At the r²SCAN level, a Ga atom (bonded to 4 O; 2.50 Å from the defect) at interstitial H (charge -1; as a hydroxyl; nearest metals Ga at 2.5 Å, Ga at 2.5 Å, Ga at 2.5 Å, Zn at 2.6 Å and Ga at 3.2 Å) in amorphous Ga-Zn oxide (Ga:Zn = 5:1) (remark: not checked against measurements; a learned potential made the glass; metals trap two of the electrons; without the cell's charged background, about 0.2 eV higher per unit of positive charge; with the core hole its sign may differ) shows an initial-state Ga 1s binding-energy shift (relative to its element's mean in the defect-free film) of -0.15 eV and an initial-state Ga 1s binding-energy shift (relative to the same atom without the defect) of -0.19 eV.